| formula | symmetry | functional | result |
|---|---|---|---|
| Ti4Ta2Ge5 | No. 72 | r²SCAN | resistivity × MFP, worst axis 57.1 ×10⁻¹⁶ Ω m² |
| SrNi2S3 | No. 92 | r²SCAN | elastic stiffness C11 71.3 GPa; elastic stiffness C12 62.2 GPa; elastic stiffness C13 36.4 GPa; elastic stiffness C33 129 GPa; elastic stiffness C44 10.0 GPa; elastic stiffness C66 4.9 GPa |
| Ca2Ni3CuSb4 | No. 115 | r²SCAN | electronic density of states at the Fermi level N(E_F) 0.42 per eV per atom |
| antifluorite (NH4)2ReBr6 | - | r2SCAN+rVV10 shifted to the HSE06 gap | static refractive index n(0) 2.02; high-frequency dielectric constant 4.07; real refractive index (589 nm) 2.12; direct absorption onset at α = 1 μm⁻¹ 3.00 eV; theoretical absorption threshold measured from the band-gap energy 0.49 eV; direct absorption onset at α = 10 μm⁻¹ 3.05 eV |
| ordered V2Sn0.5Si0.5C | No. 187 | r²SCAN | volume-normalized absorption cross section of a small nanosphere in water (400–700 nm) 14 μm²/μm³; volume-normalized absorption cross section of a small nanosphere in water (700–1350 nm) 5.3 μm²/μm³ |
| V4ZnAlN2 | No. 187 | r²SCAN | shear modulus G 126 GPa; Young's modulus 303 GPa; Poisson ratio (ν) 0.21; ρ_calc 5.78 g/cm3; bulk modulus −V(∂P/∂V) 172 GPa; elastic anisotropy index Aᵁ 0.06 |
| KMgCoCl6 | No. 149 | r2SCAN+U+rVV10 | enthalpy of formation -1.52 eV/atom |
| LaBiTe | Pnma | HSE | theoretical minimum direct band gap 0.75 eV; theoretical energy gap including spin-orbit interaction 0.30 eV; theoretical SOC-corrected minimum direct gap 0.50 eV |